formula & space group & method & remark & enthalpy of mixing ΔH$_{mix}$ from the Cm end members Ba$_{2}$CN$_{2}$BrI and Ba$_{2}$CN$_{2}$BrCl [meV atom⁻¹] \\
\hline
Ba$_{4}$C$_{2}$N$_{4}$Br$_{2}$ICl & P1 & SCAN & doubtful: it includes the strain energy of another functional's geometry & 4.417 \\